With DFT (LDA), we obtain for tetragonal Li2HgSiSe4 (space group I-42m, tetragonal) a hole mass (harmonic mean over directions) of 1.394 m_e. Calculations on the (11-20) surface plane of rhombohedral TiV2C2 (space group R-3m, rhombohedral) (10.3 Å film) with v2-sregTM yield a work function of 3.6 eV. With r²SCAN+SOC, we obtain for the (001) surface plane of orthorhombic Zr2MoGe6 (space group C222, orthorhombic) (13.7 Å film) (remark: doubtful) a density of states within about 0.2 eV of the Fermi level of 0.439 states/eV per atom. Calculations on a S-on-Se substitution (S(Se)) (site 2 of 3) in a sheet of Hf2PtSe3Te3 (1 in 9) with optB86b-vdW (remark: doubtful) yield an ionization energy of 5.0 eV. Calculations on ilmenite-type ZnSiO3 with optB88-vdW yield a theoretical band gap of 4.1 eV. With DFT-HSE06, we obtain for Rh2AgZn3 (space group Cmmm) (remark: doubtful: it includes the strain energy of another functional's geometry) an energy of formation of -0.5 eV/atom. With SOGGA, we obtain for the (11-20) surface plane of trigonal RbNiInCl6 (space group P312, trigonal) (9.5 Å film) a largest spin moment on one atom of 1.458 μB. Calculations on neutral antisite Ga on the Pt sublattice (Ga(Pt)) in tetragonal BaPtGa3 (space group I4mm, tetragonal) (25-atom cell) with DFT (LDA) yield a density of states within about 0.4 eV of the Fermi level of 0.476 states/eV per atom. Calculations on the (001) surface plane of orthorhombic PtPd2Cu (space group Cmcm, orthorhombic) (3.8 Å film) with DFT-HSE06 yield a density of states within about 0.2 eV of the Fermi level of 0.641 states/eV per atom. Calculations on an As-on-Se substitution (As(Se)) in trigonal RbAg3Se2 (space group P-3m1, trigonal) (1 in 12) with DFT-PBEsol yield a substitution energy of 1.9 eV. Calculations on Mo substituting for Sn in L12 Pt3Sn (space group Pm-3m) (1 in 8) with optB88-vdW (remark: doubtful: it includes the strain energy of another functional's geometry) yield a substitution energy of 0.9 eV. With DFT-PBEsol, we obtain for the (10-11) surface plane of rhombohedral HfTi6Sn4 (space group R-3m, rhombohedral) (14.3 Å film) a surface energy of 1.8 J/m2. Calculations on a neutral Pt vacancy (V(Pt)) (site 1 of 4) in monoclinic Pt2Cu3 (space group Pm, monoclinic) (30-atom cell) with DFT-r2SCAN yield a density of states within about 0.4 eV of the Fermi level of 0.510 states/eV per atom. With DFT-HSE06, we obtain for a Pd-on-In substitution (Pd(In)) in wurtzite InSb (12.5% Pd) a theoretical gap between filled and empty levels of 0.000 eV. With DFT-r2SCAN, we obtain for monoclinic GaAl2Sb3 (space group P2, monoclinic) a theoretical widest gap near the Fermi level of 0.974 eV and a theoretical gap between filled and empty levels of 0.974 eV. Calculations on F substituting for C in HfZrCS (space group P-6m2) (1 in 8) with SOGGA (remark: doubtful: it includes the strain energy of another functional's geometry) yield a substitution energy of 0.2 eV.